DFT results

Ni4PtAu [P4/mmm] was studied in r2SCAN (remark: the magnetic order is undecided), where its largest local moment equals 0.89 Bohr magnetons, its μ0M equals 0.51 T, its abs((N_↑ − N_↓)/(N_↑ + N_↓)) at EF equals 60 % and its ferromagnetic stabilization energy relative to the lowest competing magnetic order equals 0.0 meV per magnetic atom.
CoFe5O8 [R-3m] was studied in r2SCAN, where its largest local moment equals 3.71 Bohr magnetons, its μ0M equals 0.56 T, its abs((N_↑ − N_↓)/(N_↑ + N_↓)) at EF equals 100 % and its ferromagnetic stabilization energy relative to the lowest competing magnetic order equals -273 meV per magnetic atom.